Calculations on a (110) film of Fe4IrAl5 (about 8 Å thick, with Zn for the outermost Al) with HSE06 yield a magnetic moment per atom of 1.10 μB/atom.
With PET-MAD-S 1.6 (machine-learned potential), we obtain for Ga at the Al position (6-fold site) in Ba7Al13 (P-3m1, #164) (1 in 26) a ΔE_sub of -0.28 eV.
With r²SCAN, we obtain for a neutral As monovacancy (site 2 of 4) in InAl3As4 (P3m1, #156) (32-atom cell, from the pure elements) an E_f of 3.92 eV.
Calculations on a (11-20) film of CaAuAs (about 11 Å thick (on the ordered crystal's own axes), with Sb for the outermost As) with PBEsol yield a vacuum work function of 3.86 eV.